Simulation summary

Formula; Symmetry; System; Functional; Result
tetragonal Sr2TiN2Br2; I4/mmm, No. 139; +0.8% strain applied along the [001] axis; PET-OMAD-S (machine-learned potential); mean atomic volume 19.8 Å³/atom
hexagonal Cu2PH; P-6m2, No. 187; under 6 GPa; AM05; computed band-gap energy 0.00 eV